formula, space group, system, method, remark, result
monoclinic HfO2, P21/c, "Ti on Hf's site, charge +1, spin 1/2, about C1 symmetry, nucleus: O with 3 Hf at 2.03 to 2.18 Å, 2.76 Å from the atom with the most spin", HSE06, "the sign means little, as η is near 1", quadrupole coupling eQVzz/h of ¹⁷O -1.27 MHz; field-gradient asymmetry η 0.98
alpha-quartz SiO₂, P3₂21, "Si-site Al complexed with a H interstitial defect, charge -1, spin 1/2, about C1 symmetry, nucleus: O with 2 Si at 1.61 to 1.62 Å, 2.45 Å from the atom with the most spin", r2SCAN on HSE06 geometries, this charge is never the stable one, quadrupole coupling eQVzz/h of ¹⁷O -5.17 MHz; net spin on the atom (in its Voronoi cell) 0.021 electrons